Crystal	System	Theory	Remark	Result
WF₆ adsorbed on OH-terminated amorphous Ta₂O₅ (4.7 OH nm⁻²)	molecularly adsorbed at 0.79 per nm²	RPBE-D3//r2SCAN+rVV10	not checked against measurements; one small patch, and a learned potential made the glass; the surface is metastable, as it has a lower form	adsorbate binding energy E_b (more negative = stronger binding) -0.78 eV
CH₃CH₂I on the (110) surface of molybdenum precovered with 1.7 C₆H₆ species per nm²	supercell area of 1.75 nm²	r2SCAN+rVV10//rev-vdW-DF2	the same calculation in rev-vdW-DF2 missed its lab check on clean surfaces	adsorption energy ΔE_ads (exothermic negative) -1.41 eV
SiH3(NMe2) adsorbed on graphite(0001)	molecularly adsorbed at 0.77 per nm²	rev-vdW-DF2//r2SCAN+rVV10	not checked against measurements	adsorbate binding energy E_b (more negative = stronger binding) -0.48 eV
SiH₃N(CH₃)₂ on Mo₃Si(110) with Si termination and an I precoverage of 5.9 per nm²	supercell area of 1.35 nm²	r2SCAN+rVV10//rev-vdW-DF2	the same calculation in rev-vdW-DF2 missed its lab check on clean surfaces	adsorption energy ΔE_ads (exothermic negative) -0.41 eV